monoclinic HfO2, nearest-neighbor Sr_Hf–S_O pair, in its lowest form at each charge
functional: HSE06
remark: not checked against measurements
relaxation volume (charge 0): 14.6 Å³
slope of the formation energy with tensile biaxial strain in the (001) plane (charge 0): -400 meV/%
slope of the formation energy with tensile strain under uniaxial stress along [100] (charge 0): -122 meV/%

α-Al2O3 (space group #167), nearest-neighbor Mg_Al–Mg_Al pair, in its lowest form at each charge
functional: DD-r2SCAN
remark: the spin is unsure; not checked against measurements
relaxation volume (charge +1, Fermi level at the valence band top): 11.7 Å³
relaxation volume (charge +1, Fermi level at the conduction band bottom): 19.8 Å³

4H-SiC, nearest-neighbor N_C–Mg_Si pair, in its lowest form at each charge
functional: DD-r2SCAN
remark: not checked against measurements
relaxation volume (charge 0): 4.2 Å³
slope of the formation energy with tensile biaxial strain in the (001) plane (charge 0): -121 meV/%
slope of the formation energy with tensile strain under uniaxial stress along [100] (charge 0, minimum over orientations): -82 meV/%
slope of the formation energy with tensile strain under uniaxial stress along [100] (charge 0, maximum over orientations): -4 meV/%